Simulation summary

We ran HSE06 ΔSCF on r2SCAN geometries on a Nb–Sc defect pair (NbHf–ScHf) in monoclinic hafnium oxide (charge 0, atom: Nb with 7 O at 1.88 to 2.28 Å, part of the defect) (remark: such values missed their lab check, which had only other elements) and found that its Nb 3d BE shift referenced to the niobium-on-hafnium defect with charge +1 is -0.29 eV.